Computed values

Within revTPSS, a neutral iron self-interstitial in FeAl5 (P21/m) (36-atom cell, Fe-rich) (remark: doubtful: it includes the strain energy of another functional's geometry) is found to have a formation energy of 0.8 eV. Within r2SCAN meta-GGA, the neutral aluminum vacancy (8-fold site) in PtCu2Al2 (P3m1) (30-atom cell, from the pure elements) is found to have a formation energy of 2.1 eV. The neutral platinum vacancy (next to 12 Pt) in CoPt4 (I4/mmm) (25-atom cell, Co-rich) was studied in DFT (PBEsol), where its formation energy equals 1.0 eV. Within r2SCAN meta-GGA, the neutral magnesium vacancy in Mg2GeSi2O8 (C2/m) (26-atom cell, from the pure elements) is found to have a formation energy of 9.1 eV. A neutral As-on-Sb antisite in Zr3Ni4Sb2As2 (Fmm2) (33-atom cell, from the pure elements) was studied in r2SCAN meta-GGA, where its formation energy equals -0.3 eV. Within PET-MAD-S 1.6 (machine-learned potential), a neutral S vacancy (next to 2 Mo and 1 V) in Mo3VS4Te4 (Imm2) (24-atom cell, from the pure elements) (remark: doubtful: it includes the strain energy of another functional's geometry) is found to have a formation energy of 3.1 eV. The neutral niobium vacancy (site 6 of 6) in Nb14RuPt (Cmmm) (32-atom cell, from the pure elements) was studied in DFT (PBEsol), where its formation energy equals 3.2 eV. Within DFT (PBEsol), a neutral Al vacancy (site 2 of 3) in Ti2Cu3Al3 (Pmmm) (32-atom cell, from the pure elements) is found to have a formation energy of 2.5 eV. A neutral antimony-on-indium antisite (next to 4 Sb) in In3Ga2P2Sb3 (Cm) (30-atom cell, from the pure elements) was studied in vdW-DF3-opt1, where its formation energy equals 1.2 eV. Within HSE06 hybrid DFT, a neutral Ga vacancy in V5Ga2Si (Fmmm) (32-atom cell, from the pure elements) (remark: doubtful: it includes the strain energy of another functional's geometry) is found to have a formation energy of 2.0 eV. The neutral zinc vacancy in YPdZnGe2 (I-4m2) (25-atom cell, from the pure elements) was studied in DFT (PBEsol), where its formation energy equals 0.2 eV. A neutral S vacancy (next to 1 Ca, 2 Pb and 3 Sr) in Sr2CaPbS4 (P2/m) (32-atom cell, from the pure elements) was studied in DFT-LDA (remark: doubtful: it includes the strain energy of another functional's geometry), where its formation energy equals 4.1 eV. Within HSE06+D3(BJ), a neutral N vacancy in H2HgNCl (Pmma) (40-atom cell, from the pure elements) (remark: doubtful: it includes the strain energy of another functional's geometry) is found to have a formation energy of 3.3 eV. The neutral oxygen vacancy (2-fold site) in SrBi2Al2O7 (R32) (48-atom cell, from the pure elements) was studied in r²SCAN+D3(BJ), where its formation energy equals 6.1 eV. Within DFT (PBEsol), a neutral C vacancy (next to 3 Ti and 3 V) in Ti4TaV3C4 (R3m) (24-atom cell, from the pure elements) is found to have a formation energy of 2.5 eV. Within r2SCAN meta-GGA, a neutral Be interstitial in SrBeSbH (P3m1) (72-atom cell, from the pure elements) is found to have a formation energy of 3.7 eV. A neutral Hf-on-Ti antisite (site 1 of 2) in HfTi2SiO8 (Cmm2) (48-atom cell, from the pure elements) was studied in MACE-MPA-0 (machine-learned potential), where its formation energy equals -1.4 eV. A neutral Ca-on-In antisite in Ca2InBi5 (I4/mmm) (32-atom cell, from the pure elements) was studied in DFT-LDA (remark: doubtful: it includes the strain energy of another functional's geometry), where its formation energy equals -1.4 eV. A neutral As vacancy (next to 4 In) in In3GaPAs3 (P1) (32-atom cell, from the pure elements) was studied in DFT-LDA (remark: doubtful: it includes the strain energy of another functional's geometry), where its formation energy equals 2.4 eV. The neutral calcium vacancy in CaFe2SiP (I4mm) (25-atom cell, from the pure elements) was studied in HSE06 hybrid DFT (remark: doubtful: it includes the strain energy of another functional's geometry), where its formation energy equals -4.6 eV. A neutral vanadium-on-chromium antisite in VCr4Al (F-43m) (24-atom cell, from the pure elements) was studied in r2SCAN meta-GGA, where its formation energy equals -0.2 eV. Within mBEEF, a neutral Zn vacancy in Mg2Cd2ZnTe5 (I-4m2) (50-atom cell, from the pure elements) (remark: doubtful: it includes the strain energy of another functional's geometry) is found to have a formation energy of 3.1 eV. The neutral nitrogen vacancy (site 5 of 6) in Hf7ZrN6 (Pm) (28-atom cell, from the pure elements) was studied in r²SCAN-L (remark: doubtful: it includes the strain energy of another functional's geometry), where its formation energy equals 3.6 eV. Within DFT (PBEsol), the neutral gold vacancy (site 2 of 3) in Ba3Au4 (R-3) (28-atom cell, Au-rich) is found to have a formation energy of 0.6 eV.